Computed values

[RPBE//r2SCAN+rVV10] otherwise hydrogen-covered Si0.5Ge0.5(001)-(2×1) surface, epitaxially strained to the Si lattice parameter (−2.0%), reaction SiHCl3(g) → SiHCl2* + Cl* (dissociative adsorption; SiHCl2 goes to the Ge atom and Cl to the Si atom) at the two atoms of one dimer (bare Si and bare Ge), surface supercell of 2.36 nm² (remark: not checked against measurements; one random arrangement of the alloy): precursor-state adsorption energy before reaction (negative = bound) = 0.38 eV, reaction energy relative to the separated reactants = -1.15 eV
[ωB97M-V//r2SCAN+rVV10 with a CCSD(T) cluster correction] amorphous SiO2 with 4.1 OH per nm², reaction O-H* + Si(nPr)Cl3 → O-SiCl3* + C3H8 (first ligand exchange), 1.45 nm² cell (remark: not checked against measurements; one patch of a glass that a learned potential made): precursor-state adsorption energy before reaction (negative = bound) = -0.86 eV, reaction energy from separated reactants to separated products = -1.48 eV, reaction energy to the adsorbed product state, referenced to the separated reactants, before desorption = -1.81 eV, desorption energy of the gaseous product = 0.33 eV